Formula, Space group, Theory, Result
GeSiN2S, Cm, MACE-MPA-0 (machine-learned potential), "GH 52.62 GPa; Young's modulus E in the Hill approximation 130.7 GPa; ω_max(Γ) of the simulation cell 778.5 cm-1; isotropic Poisson ratio (VRH) 0.242; longitudinal acoustic velocity (polycrystalline average) 6.585 km s⁻¹; speed of sound (shear waves, polycrystal) 3.841 km s⁻¹"
Co2NiPtSi8, No. 139, PET-OMat-S (machine-learned potential), GH 49.19 GPa; Young's modulus E in the Hill approximation 133.5 GPa; ω_max(Γ) of the simulation cell 391.8 cm-1; excess enthalpy over a mechanical mixture of P4/mmm CoNiSi4 and P4/mmm CoPtSi4 3.841 meV atom⁻¹